Simulation summary

| Compound | Space group | Case | Method | Remark | Result | experimental value |
|---|---|---|---|---|---|---|
| Ga2InN3 | P-3m1 | (10-10) surface, 8.0 Å film | DFT-LDA | - | E_vac − E_F 4.70 eV | - |
| α-quartz germanium dioxide | P3221, no. 154 | - | DFT-LDA | - | theoretical band-gap energy 3.09 eV | band gap = 6.6 eV (hexagonal, quartz type) |
| YAl2N3 | P-3m1, no. 164 | neutral aluminum antisite on the yttrium site, 24-atom supercell | HSE06@PBE | - | theoretical largest spacing between adjacent energy levels near the Fermi level 2.426 eV; theoretical HOMO-LUMO energy gap ΔE_HL 2.426 eV | - |
| Si2CGe(11-20) slab | R3m, no. 160 | film 6.7 angstroms in thickness | RPBE | doubtful: it includes the strain energy of another functional's geometry | specific surface energy 0.32 J m⁻² | - |
| TaTiRu3Co3 | P4mm, no. 99 | - | DFT-LDA | - | D(E) averaged from about 0.4 eV below to about 0.4 eV above E_F 1.246 states/eV per atom | - |
| arsenic trisulfide | - | freestanding sheet | DFT (r2SCAN) | - | IP 6.24 eV | - |
| HfZrCl8 | P2 | - | r2SCAN+D3(BJ) | doubtful | average electron effective mass 6.09 m_e | - |
| CsKAgInCl6 | F-43m | - | DFT-LDA | - | highest Γ-point phonon frequency of the simulation cell 317.0 cm^-1 | - |